Calculated properties

CuCo3 (space group P-6m2) / MACE-MPA-0 (machine-learned potential) / ΔEf: 0.1 eV/atom